Calculated properties

Task: estimate the r2SCAN result for the Ni4YAs2 (211) surface (P42/mnm) (no spin).
Answer: WF 4.21 eV